Simulation summary

Sc6CoTe2 (scandium cobalt telluride) (P-62m, No. 189), -1.5% [0001] uniaxial strain; DFT (LDA); calculated band gap 0.00 eV
ordered AlP0.5As0.5 (P-4m2, No. 115); DFT-HSE06; calculated band gap 1.94 eV